First-principles data

[PBEsol with its own U and V] rhombohedral La2NiMnO6 (R-3): coupling between nearest neighbours by PBEsol with its own U and V (positive if antiferromagnetic) = -16.94 meV